{"compound": "Li9Mn2P4H", "space_group": "I4/m, No. 87", "method": "r2SCAN+rVV10", "density ρ [g/cm^3]": 2.03, "energy relative to competing phases [meV per atom]": 87, "cohesion energy [eV per atom]": 3.03}
{"compound": "SnO", "space_group": "Pca21", "method": "r2SCAN+rVV10", "density ρ [g/cm^3]": 5.88, "energy relative to competing phases [meV per atom]": 59, "cohesion energy [eV per atom]": 4.56, "expt.": "SnO (P4/nmm): cohesive energy = 837.1 kJ/mol (atomisation enthalpy at 298 K); SnO (tetragonal, PbO (red) type, P4/nmm): density = 6.4 g/cm³ (X-ray)"}
{"compound": "ordered Hg0.8Cd0.2S", "space_group": "P3_221, No. 154", "method": "r²SCAN", "density ρ [g/cm^3]": 7.29, "energy relative to competing phases [meV per atom]": 19, "cohesion energy [eV per atom]": 2.10}
{"compound": "K2Cu2TiSe4", "space_group": "P4_2/mcm, No. 132", "method": "PBE", "density ρ [g/cm^3]": 4.15, "cohesion energy [eV per atom]": 3.69}